First-principles data

Calculations on NbNS (#59) with r2SCAN+D4 yield an electron effective mass of 0.46 electron masses.
Calculations on Mg4Pd5As4 (P-43m) with r2SCAN yield a formation energy of -0.56 eV per atom.